Compound	Space group	Case	Functional	Remark	Result
Pd3CuIn4	Im-3m	interstitial H	r²SCAN+rVV10	in a cell of 8 atoms	binding energy of a single interstitial H atom -0.71 eV; excess volume of the cell with one added H atom over the pristine cell 13.3 Å^3
Sc4Zr2Ti3Al19	Pmmm	hydrogen interstitial (H(i))	r2SCAN meta-GGA	-	binding energy of a single interstitial H atom 0.09 eV; excess volume of the cell with one added H atom over the pristine cell 1.5 Å^3; net cell magnetic moment change ΔM for one added H atom 0.00 μ_B
V2Ru	I4/mmm	hydrogen interstitial (H(i))	r2SCAN meta-GGA	in a cell of 12 atoms	binding energy of a single interstitial H atom -0.30 eV; excess volume of the cell with one added H atom over the pristine cell 2.7 Å^3
TaIrSi	Pnma	hydrogen interstitial (H(i))	r2SCAN meta-GGA	-	binding energy of a single interstitial H atom -0.64 eV; excess volume of the cell with one added H atom over the pristine cell 1.8 Å^3; net cell magnetic moment change ΔM for one added H atom 0.00 μ_B
HfTa2C3	C2/m	interstitial H	r2SCAN meta-GGA	-	binding energy of a single interstitial H atom -1.79 eV; excess volume of the cell with one added H atom over the pristine cell 3.3 Å^3; net cell magnetic moment change ΔM for one added H atom 0.00 μ_B
Y2AlCrO6	P21/c	hydrogen interstitial (H(i))	r²SCAN+U	-	binding energy of a single interstitial H atom -2.56 eV; excess volume of the cell with one added H atom over the pristine cell 9.8 Å^3; net cell magnetic moment change ΔM for one added H atom 1 μ_B
Ca5LaCu16Al7	I4mm	hydrogen interstitial (H(i))	r2SCAN meta-GGA	-	binding energy of a single interstitial H atom 1.29 eV; excess volume of the cell with one added H atom over the pristine cell -5.7 Å^3; net cell magnetic moment change ΔM for one added H atom 0.00 μ_B
Co3NiBe2Si2	Pn-3m	hydrogen interstitial (H(i))	r2SCAN meta-GGA	-	binding energy of a single interstitial H atom -1.30 eV; excess volume of the cell with one added H atom over the pristine cell 3.1 Å^3; net cell magnetic moment change ΔM for one added H atom 2.38 μ_B
Ca3Au2Ga9	Immm	hydrogen interstitial (H(i))	r2SCAN meta-GGA	-	binding energy of a single interstitial H atom -0.45 eV; excess volume of the cell with one added H atom over the pristine cell 10.1 Å^3; net cell magnetic moment change ΔM for one added H atom 0.00 μ_B
Co5Rh6Ge	P-3m1	hydrogen interstitial (H(i))	r2SCAN meta-GGA	-	binding energy of a single interstitial H atom -0.06 eV; excess volume of the cell with one added H atom over the pristine cell 2.0 Å^3; net cell magnetic moment change ΔM for one added H atom -0.20 μ_B; net magnetic moment reduction caused by one added H atom 0.20 μ_B
Ni7Be5	P-3m1	hydrogen interstitial (H(i))	r2SCAN meta-GGA	-	binding energy of a single interstitial H atom -0.54 eV; excess volume of the cell with one added H atom over the pristine cell 3.0 Å^3; net cell magnetic moment change ΔM for one added H atom 0.00 μ_B
Na2LuBiTe4	P2/c	interstitial H	r²SCAN+rVV10	-	binding energy of a single interstitial H atom -1.66 eV; excess volume of the cell with one added H atom over the pristine cell 13.7 Å^3; net cell magnetic moment change ΔM for one added H atom 1 μ_B
HfCo2	P63/mmc	interstitial H	r2SCAN meta-GGA	in a cell of 12 atoms	binding energy of a single interstitial H atom -0.09 eV; excess volume of the cell with one added H atom over the pristine cell 3.7 Å^3
Hf4CN3	Pm-3m	hydrogen interstitial (H(i))	r2SCAN meta-GGA	-	binding energy of a single interstitial H atom -1.58 eV; excess volume of the cell with one added H atom over the pristine cell 3.2 Å^3; net cell magnetic moment change ΔM for one added H atom 0.00 μ_B
Y3Ni	Pnma	interstitial H	r2SCAN meta-GGA	-	binding energy of a single interstitial H atom 0.98 eV; excess volume of the cell with one added H atom over the pristine cell 2.0 Å^3; net cell magnetic moment change ΔM for one added H atom -1.04 μ_B
SrNdScGeO6	Pc	hydrogen interstitial (H(i))	r2SCAN meta-GGA	4f moments left out	binding energy of a single interstitial H atom -2.90 eV; excess volume of the cell with one added H atom over the pristine cell 3.9 Å^3; net cell magnetic moment change ΔM for one added H atom 1 μ_B